Q: What does HSE give for interstitial-type O defect near the interface of an orthorhombic Hf₀.₅Zr₀.₅O₂(100) layer on non-crystalline SiO₂ (0.4 Å into the orthorhombic Hf0.5Zr0.5O2 from interface 1, bonded to 1 Hf + 2 O at charge +2, bonded to 1 Hf + 1 Si + 1 Zr at charge -2) (remark: one site in one model; the defect moves or rebonds away from this site; this method missed its lab check)?
A: The isotropic HFCC (17O) of the atom with the largest spin population, charge state -1 is -43.3 MHz.

Q: What does B2GP-PLYP-D3(BJ)//ωB97X-D3(BJ) give for the gas-phase dissociation Co(CO)2(NO)(py) → Co(CO)(NO)(py) + CO (py: pyridine) (remark: not checked against measurements)?
A: The bond dissociation energy D_0 is 1.84 eV.

Q: What does r2SCAN+rVV10 give for the etch step (*Si)2(*SiCl)SiCl + Cl(g) → Si-Cl-Si, with the radical bridging the two atoms whose bond has parted (Cl• breaking the Si-Si dimer bond; doped with As; As in place of a subsurface Si, two bonds from the site) on Si(100)-(2×1), with one Cl on each dimer atom (1.18 nm² cell) (remark: a state is metallic, and so sensitive to the k-mesh; for very heavy doping, and the dopant's effect is uncertain by about 0.1 eV; without the halogen atom's spin-orbit coupling)?
A: The zero-point term in the energy of reaction, referenced to the separated reactants is 0.04 eV.

Q: What does DD-PBE0 on HSE06 geometries give for a gallium–niobium defect pair (Ga_Zr–Nb_Zr) in monoclinic ZrO₂ [P2₁/c] (charge -1, spin 1/2, about C1 symmetry, nucleus: Zr with 7 O at 2.06 to 2.27 Å, 3.43 Å from the atom with the most spin) (remark: not checked against measurements)?
A: The ⁹¹Zr nuclear quadrupole coupling constant (NQCC) is -23.2 MHz.

Q: What does ωB97M-V/C-PCM//B3LYP-D4 give for the solution-phase reaction CH₃C(O)OOH + SiH₂(OH)(SiH₃) → CH₃COOH + SiH(OH)₂(SiH₃) (solvent: water) (1 mol dm⁻³ in pure water, undissociated forms, no explicit solvent) (remark: checked against only a few measurements)?
A: The Δ_rG(25 °C) is -434.9 kJ mol⁻¹.

Q: What does HSE give for a carbon–zinc defect pair (C_O–Zn_Al) in α-Al₂O₃ [R3̄c] (charge 0, spin 1/2, about C1 symmetry, nucleus: Al with 5 O at 1.80 to 2.03 Å and 1 C at 2.00 Å, 2.0 Å from the atom with the most spin) (remark: this charge is never the stable one; the sign means little, as η is near 1)?
A: The ²⁷Al quadrupolar coupling constant is 6.34 MHz and the quadrupolar asymmetry parameter η_Q is 0.95.

Q: What does CCSD(T)//ωB97X-D3(BJ) give for the gas-phase dissociative ionization e⁻ + AlMe2(NMe2) → AlMe2 + NMe2⁺ (rearranged) + 2 e⁻ (remark: not checked against measurements)?
A: The thermochemical onset at 0 K is 9.89 eV.

Task: estimate the LAK on r2SCAN geometries result for an In atom (neighbours O at 2.09, 2.16 and 2.17 Å; nearest metal Zn at 3.15 Å; 2.15 Å from the defect) with the most spin in its sphere at an O vacancy with one H 3.0 Å away (charge 0; as H on metal; the missing O was bonded to 2 Ga and 1 Zn; the metals nearest to the vacant site are Zn at 2.1 Å, In at 2.1 Å, In at 2.5 Å, Ga at 3.2 Å and Ga at 3.6 Å) in amorphous In-Ga-Zn oxide (In:Ga:Zn = 2:3:1) (remark: a learned potential made the glass; this form is never the stable one in HSE06).
Answer: integrated s spin density within the atom's PAW sphere 0.195 electrons, p-electron spin moment of the atom within its PAW sphere 0.089 electrons and d spin density integrated over the atom's PAW sphere -0.008 electrons

Task: estimate the HSE06-D3(BJ)//r2SCAN+rVV10 result for the etch step (*O)2SiF2 + HF(g) → (*O)SiF3 + *OH (HF breaking the Si-O back bond; once the site has reacted with 1 HF) on amorphous SiO2 with 1.4 free OH per nm² (at the Si that starts bonded to F at 1.58, F at 1.58, O at 1.59 and O at 1.61 Å, whose 1.59 Å bond breaks, 1.45 nm² cell) (remark: not checked against measurements; one patch of a glass that a learned potential made; one site of one small amorphous model; the surface is metastable, as it has a lower form).
Answer: binding energy of the reactant to the surface (negative if bound) -0.44 eV

Q: What does r2SCAN+rVV10 give for Hf₀.₅Zr₀.₅O₂ (polar orthorhombic, Pca2_1) co-doped with Gd on 6.25% and Ti on 3.12% of cation sites, with charge-compensating vacancies on 1.56% of the O sublattice (unstressed, one Zr₁₅Hf₁₄Gd₂TiO₆₃ special quasi-random structure, single-domain, long axis labelled 1, positive 3 along the polarization relative to the fluorite parent phase) (remark: not checked against measurements; functionals disagree widely)?
A: The substrate-clamped piezoelectric response d33,f along c is -3.19 pm/V.

Task: estimate the r²SCAN result for Sr on La's site next to a vacancy of O in hexagonal La2O3 [P-3m1] (charge +1, on the O site with 4 La at 2.37 to 2.45 Å) (remark: such values missed their lab check, which had only other elements).
Answer: initial-state chemical shift of the La 3d binding energy with respect to the defect-free host, averaged over 3 atoms located 3.2 Å from the center of the defect 0.04 eV, La 3d initial-state CLS (binding-energy scale, perfect-crystal reference) of one atom at a distance of 4.0 Å from the defect centre 0.11 eV, initial-state chemical shift of the La 3d binding energy with respect to the defect-free host, averaged over 2 atoms located 4.7 Å from the center of the defect 0.03 eV and La 3d initial-state CLS (binding-energy scale, perfect-crystal reference) of one atom at a distance of 5.0 Å from the defect centre 0.11 eV

Task: estimate the r2SCAN+rVV10 result for interstitial O near the interface of amorphous HfO2 on monolayer WS2 (0.1 Å into the monolayer WS2 from interface 1, bonded to 1 S at charge 0, bonded to 1 H + 1 Hf at charge -2) (remark: one site in one model; the defect moves or rebonds away from this site; the same calculation in HSE06 missed its lab check).
Answer: defect effective U parameter centered on charge state -1 -1.59 eV

Task: estimate the r2SCAN+rVV10 result for the etch step (*C)2(*CH)CH + HCl(g) → (*C)(*CH)CHCl + *CH (HCl breaking the C-C back bond) on diamond(100)-(2×1) with 1 H per dimer carbon (2 per dimer) (1.01 nm² supercell).
Answer: zero-point vibrational energy (ZPVE) correction to the barrier height from the adsorbed state 0.13 eV, zero-point energy correction to the TS energy with respect to the isolated reactants 0.14 eV, zero-point vibrational energy (ZPVE) correction to the pre-reaction adsorption energy 0.01 eV and zero-point term in the energy of reaction, referenced to the separated reactants 0.23 eV

Task: estimate the r2SCAN+rVV10 result for SiF4 adsorbed on Si0.5Ge0.5(100), with OH on each dimer's Si and H on its Ge, on alternate sides of the row (coverage 0.82 per nm², intact) (remark: not checked against measurements; one random arrangement of the alloy).
Answer: adsorption energy (negative if bound) -0.46 eV

Q: What does DFT-LDA give for ZrO₂ (polar orthorhombic, No. 29) doped with Sr and Mo on 6.25% and 6.25% of the cation sites respectively (zero external stress, single Zr₂₈Sr₂Mo₂O₆₄ SQS cell, concerted ferroelectric switching via tetragonal geometry) (remark: not checked against measurements)?
A: The total energy change on polarization reversal with the dopant configuration frozen is -10.9 meV per formula unit and the half the switched polarization along c is 53.7 μC/cm2.

Task: estimate the ωB97M-V/C-PCM//B3LYP-D4 result for Si–N bond rupture upon HF attack on the silicon nitride model compound Si(NH₂)₃-NH₂ in aqueous media (6 extra explicit H2O, [etchant] = 1 M, associative pathway) (remark: this method missed its lab check; ωB97M-V's Si-N barriers are far below those from measured etch rates).
Answer: Gibbs free energy barrier at 25 °C (largest rise from the reactants or any preceding minimum) 33.2 kJ mol⁻¹ and per-bond log10 TST rate (rate in s⁻¹) for 1 M etchant at T = 25 °C 7.0

Task: estimate the HSE result for a regular O atom (as a self-trapping site) near the interface of SiO2 on Si3N4 (2.5 Å from interface 1 in a-SiO₂, coordinated by 2 Si) (remark: one site in one model; shallow levels aren't counted).
Answer: thermodynamically stable charge state for all Fermi levels in the gap of amorphous Si₃N₄ 0.00 e

Q: What does LAK on r2SCAN geometries give for a Ga atom (bonded to 4 O; 3.53 Å from the defect) at an O vacancy with one H 2.4 Å away (charge -1; as H on metal; the missing O was bonded to 1 Ga and 2 Zn; the metals nearest to the vacant site are Zn at 1.5 Å, Ga at 1.6 Å, Zn at 1.6 Å, Zn at 3.5 Å and Ga at 3.6 Å) in underdense amorphous InGaZnO₄ of density 5.24 g/cm³ (remark: such values missed their lab check; a learned potential made the glass; metals trap two of the electrons, and in HSE06 such forms are almost never as stable as charge +1)?
A: The C_Q(⁷¹Ga) is 15.0 MHz.

Task: estimate the HSE06 ΔSCF on r2SCAN+rVV10 geometries result for an N atom (bonded to 2 C and Hf, and to Al of the surface; one of 2 alike) of adsorbed HfCp(NMe2)3 (with a ligand detached from its metal) on clean AlN(101̄0) surface (surface coverage 0.59 nm⁻²) (remark: its lab check passed, but had no case like this; partly dissociated, with a bond stretched by over 18%; at best metastable, as a reacted form is lower).
Answer: N 1s CLS relative to the substrate component 2.67 eV

Q: What does GGA-PBEsol give for randomly distributed substitutional Ta on Sc sites in Al3 Sc1 [Pm3̄m] (23% of Sc sites, equivalent to 5.8 per 100 total lattice sites)?
A: The RMS atomic displacement from lattice sites is 0.03 angstrom and the maximum principal strain relative to the perfect crystal at equal volume, in any cell, ±2 percentage points is 0.1 %.

Task: estimate the BEEF-vdW on rev-vdW-DF2 geometries result for an ordered monolayer of the alkyne C12H5F17 (R-C≡CH → RCC* + ½ H2, R = 1H,1H,2H,2H-perfluorodecyl) on bare Co(0001) substrate (remark: not checked against measurements; a small difference, which magnifies errors).
Answer: incremental reaction energy per added molecule (2.72 → 3.17 nm⁻², negative if exothermic) -1.6 eV and incremental reaction energy per added molecule (3.17 → 3.81 nm⁻², negative if exothermic) -2.0 eV

Q: What does B3LYP-D4/C-PCM give for joint attack of aqueous H₃PO₄ and H₃O⁺ on cluster-modeled low-k organosilicate (Si(CH₃)₂(OH)-OSi(OH)₃) with Si-O bond rupture (with 3 extra water molecules treated explicitly, 1 mol L⁻¹ preassembled etchant, via an associative pathway) (remark: this method missed its lab check)?
A: The Gibbs free energy increase at 25 °C between the two points that define the ωB97M-V barrier is 92.5 kJ mol⁻¹.

Q: What does HISS give for osmium on the germanium site (Os_Ge) in argutite (GeO₂) (net spin moment: 0 μB for charge +2, 1 μB for charge +1) (remark: a lower electronic state was found; such values missed their lab check)?
A: The reorganization energy in charge state +2, from the optimized geometry of charge state +1 is 0.86 eV, the mean number of phonons emitted (Huang–Rhys factor) on relaxing in charge state +2 from the charge +1 geometry is 11, the effective phonon frequency ħΩ for charge state +2 in the +2/+1 configuration coordinate diagram is 70 meV, the reorganization energy in charge state +1, from the optimized geometry of charge state +2 is 0.87 eV, the mean number of phonons emitted (Huang–Rhys factor) on relaxing in charge state +1 from the charge +2 geometry is 11 and the effective phonon frequency ħΩ for charge state +1 in the +2/+1 configuration coordinate diagram is 70 meV.

Task: estimate the HSE result for a phosphorus–phosphorus defect pair (P_Si–P_Si) in β-Si₃N₄ [P6₃/m] (overall spin moment 1 μB when the defect charge is +1, 0 μB when it is 0, metastable arrangement when it is +1) (remark: it has rearranged away from the named sites; one charge is never the lowest (negative U)).
Answer: (0/+1) level relative to the valence band maximum 1.70 eV and (0/+1) level's depth below the conduction band minimum 4.07 eV